Simulation summary

compound, space group, case, method, remark, DOS within ~0.4 eV of EF [states/eV per atom]
Cs2KVCl6, Fm-3m, "Mn substituting for V, 1 in 4", DFT-PBEsol, "doubtful: the average over energy may be far from the value at the Fermi level itself, and can even change the other way", 0.380